Simulation summary

When Ru on Te's site in free-standing monolayer 2H-MoTe2 is calculated with HSE06 (remark: such sites, shapes and spins missed their lab check), the net spin moment (charge +1) is 3 μB, the distance from the Ru atom to its nearest neighbour, Mo (charge +1) is 2.55 Å, the Bader charge of the Ru atom (charge +1) is -0.08 e, the net spin moment (charge 0) is 0.0 μB, the distance from the Ru atom to its nearest neighbour, Mo (charge 0) is 2.33 Å and the Bader charge of the Ru atom (charge 0) is -0.35 e.

We ran HSE06+D3(BJ) on a near-interface V_N–F complex for h-BN on single-layer MoS2 (1.8 Å into the h-BN from interface 1) (remark: one site in one model; its depth differs with its charge) and found that its net spin moment (charge state 0) is 0.00 μB, its length of the F atom's shortest bond, to B (charge state 0) is 1.348 Å and its intrinsic atomic orbital (IAO) charge of the F atom (charge state 0) is -0.34 e.

When O_i in the interface region of Al2O3 on As-terminated In0.5Ga0.5As(001) (0.2 Å into the In0.5Ga0.5As from interface 1, the upper As-terminated (001) face of In0.5Ga0.5As against Al2O3, bonded to 1 Al + 1 As at charge +2, bonded to 1 Al + 1 As at charge 0) is calculated with HSE06 (remark: one site in one model), the net spin moment (charge state 0) is 0.00 μB, the length of the O atom's shortest bond, to Al (charge state 0) is 1.714 Å and the intrinsic atomic orbital (IAO) charge of the O atom (charge state 0) is -0.87 e.

We ran HSE06 on interstitial Ga near the interface of amorphous SiO2 on amorphous InGaZnO4 (model 2) (2.3 Å into the amorphous SiO2 from interface 2, bonded to 5 O at charge +3, bonded to 1 O at charge +1) (remark: one site in one model) and found that its net spin moment (charge state +1) is 0.00 μB, its length of the Ga atom's shortest bond, to O (charge state +1) is 2.049 Å and its intrinsic atomic orbital (IAO) charge of the Ga atom (charge state +1) is 0.52 e.

We ran HSE06 on C_O + H near the interface of amorphous Al2O3 on amorphous InGaZn4O7 (0.3 Å into the amorphous Al2O3 from interface 1) (remark: one site in one model) and found that its net spin moment (charge state 0) is 1 μB and its largest Hirshfeld spin of one atom, on C (charge state 0) is 0.51 μB.

When an H interstitial near the HfO2/GaAs(110) interface (0.2 Å into the GaAs from interface 2, the lower (110) face of GaAs against HfO2, bonded to 1 O at charge +1, bonded to 2 Hf at charge -1) is calculated with HSE06 (remark: one site in one model), the net spin moment (charge state +1) is 0.00 μB, the length of the H atom's shortest bond, to O (charge state +1) is 0.997 Å and the intrinsic atomic orbital (IAO) charge of the H atom (charge state +1) is 0.37 e.

We ran HSE06 on a Si dangling bond (backed by three C) with P in place of the Si near the interface of Al2O3 on 4H-SiC(0001) (0.9 Å into the 4H-SiC from interface 1, the Si face, (0001), of 4H-SiC against Al2O3) (remark: one site in one model) and found that its net spin moment (charge state -2) is 0.00 μB, its length of the P atom's shortest bond, to C (charge state -2) is 1.892 Å and its intrinsic atomic orbital (IAO) charge of the P atom (charge state -2) is 0.19 e.

We ran HSE06 on interstitial O near the interface of amorphous HfO2 on amorphous InGaZn4O7 (4.0 Å into the amorphous InGaZn4O7 from interface 2, bonded to 1 O at charge +2, bonded to 4 Zn at charge -2) (remark: one site in one model) and found that its net spin moment (charge state +1) is 1 μB, its length of the O atom's shortest bond, to O (charge state +1) is 1.308 Å, its intrinsic atomic orbital (IAO) charge of the O atom (charge state +1) is -0.29 e and its largest Hirshfeld spin of one atom, on O (charge state +1) is 0.58 μB.